Task: estimate the PBE0-D3(BJ)//ωB97X-D3(BJ) result for the reaction Ga(SiH3)(g) + e⁻ → Ga⁺(g) + SiH3(g) + 2e⁻ (remark: not checked against measurements).
Answer: thermochemical reaction threshold ΔE(0 K) 8.27 eV

Q: What does HSE06 on r²SCAN geometries give for a Ga atom (neighbours O at 1.83, 1.83 and 1.87 Å; nearest metal Ga at 2.82 Å; 2.0 Å from the defect) with the most spin in its sphere at an O vacancy holding one H (charge 0; as H on metal; the missing O was bonded to 3 Ga; nearest metals Ga at 1.7 Å, Ga at 2.0 Å, Ga at 2.2 Å, Ga at 3.0 Å and Ga at 3.4 Å) in am-Ga2O3 (remark: not checked against measurements; a learned potential made the glass; this method's Ga and In couplings were 30 to 70% too small in two measured radicals; the isotropic part lacks core polarization; this form is never the stable one in HSE06)?
A: The ⁶⁹Ga isotropic hyperfine coupling constant is 1442 MHz, the ⁶⁹Ga hyperfine tensor principal component with the smallest absolute value is 1384 MHz, the intermediate-magnitude principal value of the ⁶⁹Ga hyperfine tensor is 1389 MHz and the largest-magnitude principal value of the ⁶⁹Ga hyperfine tensor is 1552 MHz.

Q: What does rev-vdW-DF2 give for iPrOH adsorbed on bare Ta(110) (not dissociated, surface concentration 0.81E14 cm-2) (remark: at best metastable, as a reacted form is lower in r2SCAN+rVV10)?
A: The shortest O-Ta bond length between adsorbate and surface is 2.38 angstrom.

Task: estimate the PBEsol on HSE06 geometries result for a copper interstitial defect in α-Al2O3 [R-3c] (charge 0, spin 1/2, about C1 symmetry, nucleus: Al with 5 O at 1.79 to 2.21 Å and 1 Cu at 2.12 Å, with the most spin) (remark: this charge is never the stable one).
Answer: e²qQ/h of ²⁷Al -16.0 MHz and spin-up minus spin-down electron count in the atom's Voronoi cell 0.179 electrons